Relaxed structures from a DFT study of the etch step CH3F(g) → CH3 (on 1 Ni) + F (on 1 Ni) (CH3F breaking its C-F bond) on bare NiO(100)

They can include metastable forms and reference structures, such as a clean host or a free molecule. Learned potentials proposed many of the starting structures, and made any amorphous part.

A slab (CFH3Ni48O48), relaxed in r2SCAN+rVV10 with the first 32 atoms held:
101
Lattice="11.7369 0 0 0 11.7369 0 0 0 20" pbc="T T F"
O 1.479 1.464 6
O 4.413 1.464 6
O 7.348 1.464 6
O 10.282 1.464 6
Ni 0.016 2.931 6.016
Ni 2.951 2.931 6.016
Ni 5.885 2.931 6.016
Ni 8.819 2.931 6.016
O 1.479 4.398 6
O 4.413 4.398 6
O 7.348 4.398 6
O 10.282 4.398 6
Ni 0.016 5.865 6.016
Ni 2.951 5.865 6.016
Ni 5.885 5.865 6.016
Ni 8.819 5.865 6.016
O 1.479 7.332 6
O 4.413 7.332 6
O 7.348 7.332 6
O 10.282 7.332 6
Ni 0.016 8.799 6.016
Ni 2.951 8.799 6.016
Ni 5.885 8.799 6.016
Ni 8.819 8.799 6.016
O 1.479 10.266 6
O 4.413 10.266 6
O 7.348 10.266 6
O 10.282 10.266 6
Ni 0.016 11.733 6.016
Ni 2.951 11.733 6.016
Ni 5.885 11.733 6.016
Ni 8.819 11.733 6.016
Ni 1.463 1.461 8.062
Ni 4.4 1.464 8.059
Ni 7.333 1.463 8.059
Ni 10.27 1.46 8.061
O -0.001 2.932 8.055
O 2.932 2.932 8.056
O 5.866 2.932 8.058
O 8.8 2.931 8.056
Ni 1.466 4.399 8.058
Ni 4.399 4.398 8.058
Ni 7.334 4.398 8.058
Ni 10.267 4.398 8.058
O 2.933 5.864 8.058
O 5.867 5.864 8.058
O 8.802 5.864 8.058
O 11.735 5.864 8.057
Ni 1.465 7.333 8.059
Ni 4.4 7.332 8.058
Ni 7.333 7.332 8.059
Ni 10.268 7.333 8.059
O 2.934 8.796 8.056
O 5.867 8.799 8.057
O 8.798 8.797 8.055
O 11.735 8.796 8.057
Ni 1.464 10.268 8.06
Ni 4.399 10.266 8.058
Ni 7.334 10.266 8.058
Ni 10.27 10.267 8.059
O 2.935 11.735 8.057
O 5.866 11.733 8.057
O 8.798 11.736 8.057
O 11.733 11.734 8.071
O 1.462 1.477 10.122
O 4.387 1.463 10.122
O 7.319 1.462 10.122
O 10.242 1.477 10.12
Ni 2.918 2.933 10.096
Ni 5.848 2.93 10.1
Ni 8.777 2.932 10.095
Ni 11.716 2.936 10.088
O 1.45 4.4 10.124
O 4.386 4.398 10.121
O 7.319 4.398 10.121
O 10.255 4.399 10.124
Ni 2.914 5.867 10.1
Ni 5.848 5.866 10.101
Ni 8.781 5.867 10.1
Ni 11.716 5.868 10.099
O 1.451 7.331 10.12
O 4.387 7.331 10.121
O 7.318 7.332 10.12
O 10.253 7.329 10.12
Ni 2.913 8.799 10.098
Ni 5.848 8.8 10.1
Ni 8.782 8.799 10.098
Ni 11.716 8.802 10.099
O 1.462 10.255 10.108
O 4.386 10.267 10.12
O 7.317 10.267 10.119
O 10.242 10.254 10.108
Ni 2.912 11.73 10.098
Ni 5.848 11.733 10.099
Ni 8.784 11.73 10.097
Ni 11.72 11.727 10.153
F 11.728 11.734 12.339
H 0.855 1.792 12.707
H 10.796 1.766 12.664
C 11.695 1.247 12.994
H 11.673 1.044 14.063
